rhombohedral lanthanum scandate (#167), p-type carriers
functional: r2SCAN + spin-orbit coupling
maximum PF/τ at 300 K: 12 ×10¹⁰ W/(m K² s)
maximum PF/τ at 600 K: 33 ×10¹⁰ W/(m K² s)
maximum PF/τ at 900 K: 49 ×10¹⁰ W/(m K² s)

cubic Ba3SrO4 (#221), p-type carriers
functional: r2SCAN + spin-orbit coupling
maximum PF/τ at 300 K: 26 ×10¹⁰ W/(m K² s)
maximum PF/τ at 600 K: 64 ×10¹⁰ W/(m K² s)
maximum PF/τ at 900 K: 100 ×10¹⁰ W/(m K² s)